First-principles data

According to r2SCAN meta-GGA, Ta2V4Ga3N3 [C2/c] has a field gradient Vzz (Ta) of 2.77 ×10²¹ V/m², a field gradient's asymmetry (Ta) of 0.80, a quadrupole coupling size (Ta) of 213 MHz and a highest NQR line (Ta) of 42.4 MHz.